First-principles data

crystal  case  functional  remark  C_Q(¹⁷O) [MHz]
reduced-density amorphous InGaZnO4 (ρ = 5.24 g cm⁻³)  O atom (bonded to 2 In and 1 Zn; 3.13 Å from the defect) at an O vacancy holding one H (charge -1; as H on metal; the missing O was bonded to 2 In and 1 Zn; nearest metals In at 1.6 Å, In at 1.8 Å, Zn at 2.2 Å, Zn at 2.6 Å and In at 3.4 Å)  LAK on r²SCAN geometries  such values missed their lab check; a learned potential made the glass; metals trap two of the electrons, and in HSE06 such forms are almost never as stable as charge +1  5.14